First-principles data

AuAg2Zr (#139) was studied in PBEsol, where its average DOS within approximately ±0.2 eV of the Fermi level equals 0.597 states/eV per atom, its ⟨vF⟩ equals 4.159 10⁵ m/s, its arithmetic mean of the Voigt and Reuss shear moduli equals 43.21 GPa, its polycrystalline Young's modulus (Hill) equals 117.8 GPa, its single-crystal elastic constant C11 equals 182.8 GPa and its single-crystal elastic constant C12 equals 124.2 GPa.
Hf5TiS6 (P-62m) (+2% biaxial strain in the (0001) plane) was studied in PBEsol+DMFT, where its largest long-lived d-shell local moment in the paramagnetic state equals 0.000 Bohr magnetons, its largest instantaneous d-shell magnetic moment equals 1.578 Bohr magnetons and its m*/m_band equals 1.041.
Co2YGe2 (#139) was studied in PBEsol, where its cell volume per atom equals 15.2 Å³ per atom.
ZnMgSe2 (#122) was studied in PBEsol on HSE06 bands+SOC, where its isotropically averaged electron mobility μe at room temperature equals 430.8 cm²/(V s), its electron mobility in the ab plane at room temperature equals 432.4 cm²/(V s), its mobility of electrons parallel to the c axis at room temperature equals 427.7 cm²/(V s), its directionally averaged hole mobility at room temperature equals 32.29 cm²/(V s), its mobility of holes parallel to the basal plane at room temperature equals 31.97 cm²/(V s) and its hole drift mobility μp (∥ c, T = 300 K) equals 32.94 cm²/(V s).